Computed values

Cd on Ga's site at the threading mixed (a+c) dislocation in GaN in P63mc (Burgers vector 1/3⟨11-23⟩, line along [0001], glide plane (1-100), lowest core structure found, one defect per 10.4 Å of line) was studied in r2SCAN, where its nearest-neighbour distance of Cd in the bulk, charge state -1 equals 2.18 angstrom and its Löwdin atomic charge on Cd in the bulk (q = -1) equals 1.54 e.